{"compound": "hexagonal Ca5SrBa5", "space_group": "P-6m2", "method": "r2SCAN meta-GGA", "net magnetic moment μ [μ_B/atom]": 0.00}
{"compound": "monoclinic AgTeCl", "space_group": "C2/m", "method": "r²SCAN+rVV10", "ΔH_f [eV per atom]": -0.34}
{"compound": "berlinite (aluminium orthophosphate)", "method": "r2SCAN meta-GGA", "m_e* in the ab plane [m_e]": 0.52, "m_e* along c [m_e]": 0.51}
{"compound": "monoclinic Mo8WTa2", "space_group": "C2/m", "method": "r2SCAN meta-GGA", "electric field gradient V_zz at Ta [×10²¹ V/m²]": -4.49, "EFG asymmetry parameter η at the Ta site": 0.52, "Ta NQCC (absolute value) [MHz]": 344, "highest ν_NQR(Ta) [MHz]": 71.7, "electric field gradient V_zz at W [×10²¹ V/m²]": 1.53, "EFG asymmetry parameter η at the W site": 0.46}
{"compound": "CuMnSnSe4", "space_group": "Imma", "method": "r2SCAN meta-GGA", "resistivity–mean free path product along the worst axis [×10⁻¹⁶ Ω m²]": 57.4, "spin polarization of the current [%]": 76}
{"compound": "tetragonal In2AuZr3", "space_group": "P4/mmm", "method": "r2SCAN meta-GGA", "remark": "metallic, and in good metals electrons carry most of the heat", "B/G": 2.17, "longitudinal sound velocity [km s⁻¹]": 4.42, "shear wave velocity [km s⁻¹]": 2.36, "Debye-averaged speed of sound [km s⁻¹]": 2.64, "Debye temperature T_D [K]": 284, "glass limit of κ_lat [W/(m K)]": 0.67}
{"compound": "rhombohedral AlLaF6", "space_group": "R-3m", "method": "r2SCAN meta-GGA", "electron effective mass m_n* (density of states) [m_e]": 35, "effective density of states in the conduction band at 300 K [cm^-3]": 5.3e+21, "splitting between the lowest and second-lowest conduction bands [eV]": 0.00, "hole mass [m_e]": 2.5, "hole DOS effective mass [m_e]": 3.2, "N_V (300 K) [cm^-3]": 1.4e+20}
{"compound": "monoclinic PuK2I4Cl2", "space_group": "C2/m", "method": "r²SCAN+U", "first-neighbor distance r(Pu–Cl) [Å]": 2.59, "first-neighbor distance r(Pu–I) [Å]": 3.01, "first-neighbor distance r(K–Cl) [Å]": 3.17}
{"compound": "Dy2HfS5", "space_group": "Pnma", "method": "r2SCAN meta-GGA", "C44 [GPa]": 56.0, "C55 [GPa]": 53.8, "C66 [GPa]": 52.8}
{"compound": "monoclinic Au2NaCs2", "space_group": "C2/c", "method": "HSE06 hybrid DFT", "calculated band gap [eV]": 0.00}
{"compound": "monoclinic KHoW", "space_group": "C2/c", "method": "GW (G0W0@r²SCAN)", "remark": "4f levels left out", "calculated band gap [eV]": 5.78}
{"compound": "tetragonal CuPtYGe2", "space_group": "I-4m2", "method": "r2SCAN meta-GGA", "resistivity–mean free path product along the worst axis [×10⁻¹⁶ Ω m²]": 17.2}